Formula & Space group & Case & Method & Remark & Result \\
\hline
SnSSe & P3m1 & As substituting for S (site 2 of 2), 1 out of 8 & PET-OMat-S (machine-learned potential) & doubtful: it includes the strain energy of another functional's geometry & substitutional energy 1.6 eV \\
Hf3S4Se2 & - & sheet & GGA-PBEsol & doubtful & E$_{vac}$ − E$_{CBM}$ 5.0 eV \\
InScO$_{3}$(001) surface & C2/m & 6.6 Å thin film & GGA-PBEsol & - & VBM depth below vacuum 6.5 eV \\
HfZr$_{2}$N$_{3}$ & P$\bar{3}$m1 & - & GGA-PBEsol & - & cell length a 3.201 Å; c-axis lattice parameter 7.877 Å \\
LiCuZr$_{4}$S$_{8}$ & I$\bar{4}$m2 & neutral S vacancy defect (next to 1 Li and 3 Zr), supercell of 28 atoms & GGA-PBE & doubtful: the average over energy may be far from the value at the Fermi level itself, and can even change the other way & mean density of states in a window of roughly ±0.4 eV centred on E$_{F}$ 0.444 states/eV per atom \\
ordered Ga$_{0.8}$Al$_{0.2}$P$_{0.6}$Sb$_{0.4}$ & Cm & - & GGA-PBE & - & crystal density 4.422 g/cm3; average nearest-neighbor distance ⟨d$_{NN}$⟩ 2.440 Å; cell length a 13.56 Å; cell parameter along the b axis 4.089 Å; c-axis lattice parameter 10.01 Å; angle between the a and c axes of the conventional cell 119.6 deg \\
LaLuTa2O8 & P2 & - & BLYP & - & m$_{e}$* 2.43 mₑ \\
ordered Hf$_{0.25}$Ti$_{0.75}$N & Pmmm & P substituting for N (site 2 of 3), x_P = 12.5% & GGA-PBEsol & - & mean density of states in a window of roughly ±0.4 eV centred on E$_{F}$ 0.414 states/eV per atom \\
PbSiC$_{2}$(11$\bar{2}$0) surface & P3m1 & 6.8 Å thin film & DFT-LDA & - & E$_{vac}$ − E$_{CBM}$ 4.9 eV \\
ordered Sc$_{0.5}$Al$_{0.5}$N & R$\bar{3}$m & - & PET-OMat-S (machine-learned potential) & - & cell volume per atom 10 Å^3/atom \\
W3Mo & Cmmm & - & GGA-PBEsol & doubtful & mean density of states in a window of roughly ±0.4 eV centred on E$_{F}$ 0.520 states/eV per atom \\
La2FeCoSi2 & P-4m2 & - & GGA-PBE & - & cell length a 4.032 Å; c-axis lattice parameter 7.393 Å \\